First-principles data

formula & case & theory & remark & core-level O 1s binding energy (from the vacuum level of the adsorbate-free surface, calibrated to one measured line) [eV] & core-level O 1s binding-energy shift (relative to the substrate's own line) [eV] \\
\hline
($\bar{1}$11)-oriented monoclinic HfO$_{2}$ after surface hydroxylation (2.3 × 10¹⁴ terminal and 2.3 × 10¹⁴ bridging OH groups/cm²) & surface O atom (bonded to 2 H and Hf; donating an H bond to O; 0.1 Å above the adsorbate-free surface's top heavy atom) beside reacted MeSO3H (split into CH3O3S (on Hf) and H (on O)), adsorbate coverage of 0.76 per nm² & PBEsol ΔSCF on r2SCAN+rVV10 geometries & its lab check passed, but had no case like this; other products may be lower & 538.52 & 3.17 \\
clean (0001)-oriented α-Al$_{2}$O$_{3}$ surface & surface O atom (bonded to 5 Al; 2.2 Å below the adsorbate-free surface's top heavy atom; one of 2 alike) beside reacted GaMe3 (split into CH3Ga (on O) and 2 × CH3 (on Al)), adsorbate coverage of 0.73 per nm² & PBEsol ΔSCF on r2SCAN+rVV10 geometries & its lab check passed, but had no case like this; other products may be lower & 535.85 & 0.39 \\
(101) face of alpha-cristobalite SiO$_{2}$ carrying 4.9 hydroxyls per square nanometre as single silanols & surface O atom (bonded to Si, and to Al of the adsorbate; 0.3 Å below the adsorbate-free surface's top heavy atom) beside the adsorbed product of the step O-AlMe(OiPr)* + O3 → O-Al(OiPr)(OOOMe)* (earlier: AlMe2(OiPr) monomer binds at O-H and loses Me as CH4), adsorbate coverage of 0.61 per nm² & PBEsol ΔSCF on r2SCAN+rVV10 geometries & its lab check passed, but had no case like this; the product may have lower forms & 537.16 & -0.79 \\